magnesite (MgCO3) (space group R-3c), (10-14) surface / band alignment in G0W0 (on r²SCAN's bands) / ionisation energy of the most stable surface (G₀W₀): 9.78 eV / depth of the G0W0 conduction band minimum below the vacuum level at the most stable surface: 0.62 eV
MgCuZn intermetallic (space group Imma, No. 74), (100)-oriented surface / r2SCAN / γ<sub>surf</sub>: 1.44 J m⁻²
zinc-blende aluminum arsenide / HSE06 / calculated bandgap energy: 2.08 eV; vs lab value: band gap = 2.16 eV (approximate)
Ca<sub>3</sub>Cu<sub>12</sub>PdO<sub>16</sub> (calcium copper palladium oxide) (space group Fmm2, No. 42) / HSE06 / magnetic moment: 0.00 μB per atom